Simulation summary

## YAlCO (space group R-3m)
G0W0@r2SCAN results
one-shot GW band gap adopted for the impact-ionization rate calculation: 1.48 eV
G0W0 quasiparticle lifetime of electrons 15 eV above the conduction band minimum: 0.71 fs